Compound	Symmetry	System	Theory	Remark	Result
Ge(111) covered by 1 ML H (one per top Ge atom)	-	etch step (*Ge)GeI3 → *GeI + GeI2(g) (GeI2 leaving; once the site has reacted with 2 HI), lateral cell area of 1.25 nm²	HSE06-D3(BJ)//r2SCAN+rVV10	not checked against measurements	surface reaction energy before product desorption 0.23 eV
the aqueous oxidation of the Ge-H bond of GeH(SiH3)2-H (a cluster model of SiGe) by H2SO5	-	3 further explicit waters, etchant at 1 mol/L, its parts already together, one-step oxidation	ωB97M-V/SMD//B3LYP-D4	this method missed its lab check	E_elec(RC) rel. to isolated reactants -16.5 kJ mol⁻¹; ΔE_elec of the product complex vs. separated reactants -411.7 kJ mol⁻¹
an O vacancy near the interface of HfO2/SiO2 on Si(001)	-	2.8 Å into the amorphous HfO2 from interface 3, the second interface of SiO2 with HfO2, at a site bonded to 4 Hf	r²SCAN	one site in one model; the defect moves or rebonds away from this site; a lower structure may be missing; the same calculation in HSE06 missed its lab check	thermodynamic transition level ε(+2/0) relative to the Si valence band maximum 0.47 eV
bixbyite indium oxide	-	Cr incorporated on the In sublattice, charge +2, spin 1/2, on the In site with 6 O at a mean 2.19 Å, about C2 symmetry, nucleus: O with 1 Cr at 1.73 Å and 2 In at 2.38 to 2.49 Å, 1.73 Å from the atom with the most spin, mean of 2 alike	HSE	-	oxygen-17 hyperfine interaction tensor eigenvalue closest to zero 8.48 MHz; intermediate-magnitude principal value of the ¹⁷O hyperfine tensor -8.79 MHz; largest-magnitude principal value of the ¹⁷O hyperfine tensor 23.4 MHz; core correction A_1c to the ¹⁷O Fermi-contact hyperfine coupling -14.5 MHz
IrAl	Pm3̄m, No. 221	vanadium diffusing by the vacancy mechanism, replacing aluminum, with an aluminum-site vacancy as its partner	PBEsol on r2SCAN geometries	the same calculation in r2SCAN missed its lab check	diffusion activation energy at constant vacancy concentration 3.34 eV
titanium nitride	Fm3̄m, No. 225	(100) cleavage with Ta replacing Ti atoms at the fracture plane, Ta at 2.79 atoms per nm² = 1 per 4 primitive cells of the plane, no net charge, fracture between atomic planes spaced 2.12 Å, Ti+N-terminated on both sides	RPBE on rescaled r2SCAN geometries	not checked against measurements	change in work of separation per Ta solute atom vs. the undoped crystal, without surface relaxation -0.05 eV; critical stress σ_c for rigid cleavage, estimated at the r²SCAN peak-stress opening 27.2 GPa; estimated change in peak cohesive stress (σ_max − σ_max,pure)/σ_max,pure at the r2SCAN peak-traction opening 0.8 %
a-In-Ga-O (cation ratio In:Ga = 2:1)	-	In atom (neighbours O at 2.08, 2.12, 2.17, 2.20, 2.21 and 2.62 Å; nearest metal Ga at 3.13 Å; 2.52 Å from the defect) at an O vacancy (charge +2; the missing O was bonded to 3 In and 1 Ga; nearest metals In at 2.4 Å, Ga at 2.5 Å, In at 2.5 Å, In at 2.6 Å and Ga at 3.3 Å)	HSE06 on r2SCAN geometries	such values missed their lab check, which had only other elements; a learned potential made the glass; includes a lasting rearrangement of the glass	C_Q(¹¹⁵In) 297 MHz; quadrupolar asymmetry parameter η_Q 0.35
decomposition of Ti(CH₃)Cl₃* to TiCl₃* + CH₃* on C54-structured TiSi₂(111) with Si termination and a precoverage of 17.6 H/nm²	-	simulation cell of 1.36 nm² in the surface plane	harmonic transition-state theory on optB88-vdW//rev-vdW-DF2	the same calculation in rev-vdW-DF2 missed its lab check on clean surfaces' barriers; the layer has a lower arrangement that the search missed; the barrier may be far too high, as the path may not begin at the reactant's lowest pose; the surface itself rearranges; the layer rearranges into a higher form than its reference, and a lower one may exist; the search may have missed a lower arrangement of the layer; may include a further rebuilding of the surface; only an estimate, as no saddle converged; may be too fast, as any rise to the separated fragments isn't counted	log10 γ (reaction probability per gas-phase collision with the surface, no blocking by the layer, 300 °C) -8.3